| formula | symmetry | theory | remark | orientationally averaged effective hole mass (harmonic average) [m_0] |
|---|---|---|---|---|
| O9Sr3W2 | R-3m | r²SCAN | doubtful | 1.494 |